reaction Zr(CH3O)* → Zr* + CH3O* on Al-terminated D023-ZrAl3(110) | rev-vdW-DF2 | dTS(Zr-O), breaking bond: 3.07 Å | magnitude of the TS imaginary frequency with the slab atoms held fixed: 161 1/cm | net atomic Bader charges summed over the adsorbate in the transition state: -0.29 e | zero-point energy correction to the forward activation energy: -0.02 eV